compound; space group; system; functional; result
CrIr7; Fm-3m, No. 225; gold replacing iridium (next to 12 Ir), on 1 of 28 sublattice sites; LDA; "electronic DOS in a window of about ±0.4 eV centered on the Fermi energy 0.892 states/eV per atom; spin polarization near EF 11.80 %; largest local spin magnetic moment μ_spin 1.381 μ_B"
BaIrRhGa5; C2/m, No. 12; -; vdW-DF3-opt2; electronic DOS in a window of about ±0.4 eV centered on the Fermi energy 0.449 states/eV per atom